First-principles data

| Formula | Space group | Method | Reflectivity (450 nm) [%] | Reflectivity (550 nm) [%] | Reflectivity (633 nm) [%] | Reflectivity (650 nm) [%] |
|---|---|---|---|---|---|---|
| CaZn4Si3 | P4/mmm | r2SCAN meta-GGA | 58 | 55 | 56 | 56 |